Within DFT (PBEsol), BeGa2O4 in I-42d, No. 122 is found to have a magnetization M of 0.00 μB/atom.
2H-WSe2 in P6_3/mmc, No. 194 was studied in r2SCAN+rVV10, where its magnetization M equals 0.00 μB/atom.
Within r2SCAN+U with the gap of HSE06, with independent particles, α-Cu2V2O7 is found to have an extinction coefficient κ of the film at a wavelength of 193 nm of 1.04 and a real part of the film's complex refractive index at 193 nm of 2.16.
Ba12CoHf10TaO36(0001) in R3m, No. 160 (NM calculation) was studied in r2SCAN+rVV10 (remark: may be polar), where its surface energy σ equals 1.95 J m⁻².
Within HSE06 hybrid DFT, CuSiB6 in Pbca, No. 61 (NM calculation) is found to have a calculated E_g^dir of 1.97 eV and a density of 3.68 g/cm^3.
Within r2SCAN+rVV10, the (0001) surface of YInSe2 in R-3m is found to have an IP of 4.47 eV.
Within r2SCAN+rVV10 with the gap of HSE06, with independent particles, PdSiSe in Pca21 is found to have an extinction coefficient κ of the film at a wavelength of 365 nm of 3.02 and a real part of the film's complex refractive index at 365 nm of 3.52.
Within r2SCAN meta-GGA, LiGaAs in P-3m1, No. 164 is found to have an energy above the convex hull of competing phases of 43 meV per atom.
FeNi2(100) in P4/mmm, No. 123 was studied in r2SCAN meta-GGA, where its surface energy σ equals 2.61 J m⁻².
Within strained cells' stresses (r2SCAN+rVV10), Ag3Sn5P6 in I-43m, No. 217 (temperature: 600, bands: hse06, carriers: holes, doping: 19) is found to have a P-wave modulus M as provided to AMSET of 104 GPa.
Within r2SCAN meta-GGA, Os3GaAlSi3 in P-1, No. 2 is found to have a magnetization M of 0.00 μB/atom.
Within r2SCAN meta-GGA, Ni4O5 in I4/m, No. 87 is found to have a volume of 9.5 A^3/atom.
Within HSE06 hybrid DFT, Cu12Si5O16 in I23, No. 197 is found to have a magnetization M of 0.00 μB/atom.
Within r2SCAN meta-GGA, CuPtTe2 in P-3m1, No. 164 is found to have a heat of formation of -0.14 eV atom⁻¹.
Experimentally, Ag2Cr2O7 (P-1) has a density of 4.77 g/cm³ (298 K). Within r2SCAN meta-GGA, Ag2Cr2O7 in P-1, No. 2 is found to have a density of 4.91 g/cm^3, an energy above the convex hull of competing phases of -19 meV per atom and an E_coh of 4.34 eV atom⁻¹.
Within HSE06 hybrid DFT, ScAl6N7 in P6_3, No. 173 is found to have a calculated E_g^dir of 5.43 eV.
Within Boltzmann equation in r2SCAN+U, WMo2O6 in Pbcn (remark: without scattering by spins) is found to have a κ_lat anisotropy ratio (max/min) at 300 K from BTE calculations using r2SCAN with a Hubbard U correction of 1.48, a minimum over directions of the lattice thermal conductivity κ_l at 300 K from Boltzmann transport using r2SCAN with a Hubbard U correction of 14.02 W m-1 K-1 and an average κ_lat (r2SCAN+U, 300 K) of 18.0 W m-1 K-1.
Sr3Al2P4 in C2/c, No. 15 was studied in a fit to the RPA's screening (on r2SCAN's bands), where its inverse range of the dielectric screening equals 1.21 Å⁻¹.
Within r2SCAN+U, CaFeSb4O12 in P-1 is found to have a bulk modulus B of 121 GPa.
Within HSE06 hybrid DFT, HfSe2S in P2_1/m, No. 11 is found to have a calculated electronic band gap of 0.73 eV.
Li5Be12Al12 in I-43m (wavelength: 1240, thickness: 10) was studied in r2SCAN meta-GGA, where its CIE b* equals -3, its chroma C* equals 3, its fraction of incident solar radiation absorbed by a flat surface equals 34 %, its T_vis (daylight, 10 nm thick film) equals 9 %, its width of the hyperbolic energy window equals 0.00 eV and its variation of reflectance R with polarisation at 1240 nm equals 0 points.
Tl3ZrSnSe4I in P2_1, No. 4 was studied in r2SCAN+rVV10, where its volume equals 30.5 A^3/atom.
Zn6Ge5SiAs12 in I-4 was studied in r2SCAN meta-GGA, where its heat of formation equals -0.23 eV atom⁻¹.
Within r2SCAN meta-GGA, BeSiO3 in Ibam, No. 72 is found to have a bulk modulus B of 92 GPa.
Within HSEsol, MgAl4Te7 in P1, No. 1 is found to have a volume of 31.4 A^3/atom.
EuTa2O6 in Pnma (transition: Néel) was studied in r2SCAN fit to orders, where its Néel temperature in the mean-field approximation from a fit to the energies of magnetic configurations equals 19 K and its Curie–Weiss temperature Θ_CW from exchange parameters fitted to magnetic orderings equals -32 K.
K2CuVSe2S2 in Fdd2, No. 43 (temperature: 300) was studied in Boltzmann equation in the hybrid HSE06, where its phonon ⟨Γ/ω⟩ at 300 K (HSE06, BTE) equals 9.84 %.
Within HSE06 with spin-orbit coupling, PoSe3 in P2/m, No. 10 is found to have a SOC-included electronic gap at the HSE06 level of 0.07 eV, a signed inversion gap at the HSE06 level (positive if normal, negative if inverted) of -0.17 eV and a topological gap (HSE06) of 0.07 eV.
Li6Pr3Bi3Te4O24 in I4_132, No. 214 was studied in HSE06 hybrid DFT (remark: 4f levels left out), where its calculated E_g^dir equals 4.75 eV.
Within Boltzmann equation in r2SCAN+U, Ni5O8 in R-3m, No. 166 is found to have a wave-like tunneling fraction of the lattice thermal conductivity at 300 K from the Boltzmann transport equation with r2SCAN+U of 1.07 % and an average frequency-normalised phonon broadening at 300 K at the r2SCAN+U level of 0.7 %.
Cs2NaAs3O9(21-31) in R3, No. 146 was studied in r2SCAN meta-GGA, where its surface energy σ equals 0.25 J m⁻².
NdAc3Be4O10(112) in P1, No. 1 was studied in r2SCAN meta-GGA, where its surface energy σ equals 1.27 J m⁻².